First-principles data

Formula; Symmetry; Functional; Result
Cu2IrZr3; Cmmm; r²SCAN; "states at Fermi level with spin-orbit coupling 0.83 per eV per atom; cohesive energy with spin-orbit coupling 5.57 eV/atom"
Ga6IrCo5; Cmmm; r²SCAN; states at Fermi level with spin-orbit coupling 0.28 per eV per atom
orthorhombic Pt3Si; -; r²SCAN; "states at Fermi level with spin-orbit coupling 0.21 per eV per atom; cohesive energy with spin-orbit coupling 5.51 eV/atom"
Sn3AgLa5; P6_3/mcm; r²SCAN; states at Fermi level with spin-orbit coupling 0.52 per eV per atom